First-principles data

[r²SCAN] In5NP2Sb2 [R3m], (11-20) surface, 6.3 Å film: avg. NN distance rNN = 2.503 angstrom, film thickness t from the outermost nuclear positions = 5.337 angstrom, closest atom–atom distance = 2.083 angstrom
[optPBE-vdW] Ni1 Pd2 Rh2 [Cm, No. 8]: near-Fermi-level density of states (DOS, window half-width ≈ 0.4 eV) = 1.739 states/eV per atom, spin polarization near the Fermi level = -7.86 %, maximum local spin moment = 0.548 μB